DFT results

r2SCAN meta-GGA predicts that monoclinic Hf2TiNbC4 (space group #10) has an Im ε_inter at ħω = 3 eV of 14 and an Im ε_inter at ħω = 5 eV of 10.

r2SCAN meta-GGA gives tetragonal La2Ni3RuSi4 (space group #115) an Im ε_inter at ħω = 0.5 eV of 59, an Im ε_inter at ħω = 0.75 eV of 46, an Im ε_inter at ħω = 1 eV of 34, an Im ε_inter at ħω = 1.25 eV of 26, an Im ε_inter at ħω = 1.5 eV of 19 and an Im ε_inter at ħω = 2 eV of 17.

r2SCAN+rVV10 predicts that monoclinic Sc4GeTe4 (space group #12) has an Im ε_inter at ħω = 3 eV of 10 and an Im ε_inter at ħω = 5 eV of 6.9.

r2SCAN meta-GGA predicts that orthorhombic Ti6VRh5 (space group #71) has an Im ε_inter at ħω = 3 eV of 16 and an Im ε_inter at ħω = 5 eV of 12.

r2SCAN meta-GGA predicts that hexagonal Y3RuGa3Sn2 (space group #189) has an Im ε_inter at ħω = 0.5 eV of 21, an Im ε_inter at ħω = 0.75 eV of 20, an Im ε_inter at ħω = 1 eV of 24, an Im ε_inter at ħω = 1.25 eV of 21, an Im ε_inter at ħω = 1.5 eV of 28 and an Im ε_inter at ħω = 2 eV of 17.

r2SCAN meta-GGA gives Au5Sb3 (space group P4/mmm) an Im ε_inter at ħω = 3 eV of 9.6 and an Im ε_inter at ħω = 5 eV of 4.1.

r2SCAN meta-GGA predicts that monoclinic Ti2Nb6Sn (space group #12) has an Im ε_inter at ħω = 0.5 eV of 115, an Im ε_inter at ħω = 0.75 eV of 79, an Im ε_inter at ħω = 1 eV of 59, an Im ε_inter at ħω = 1.25 eV of 41, an Im ε_inter at ħω = 1.5 eV of 33 and an Im ε_inter at ħω = 2 eV of 25.

r2SCAN meta-GGA predicts that Heusler Ru2HfAl has an Im ε_inter at ħω = 0.5 eV of 66, an Im ε_inter at ħω = 0.75 eV of 11, an Im ε_inter at ħω = 1 eV of 18, an Im ε_inter at ħω = 1.25 eV of 9.2, an Im ε_inter at ħω = 1.5 eV of 6.2 and an Im ε_inter at ħω = 2 eV of 17.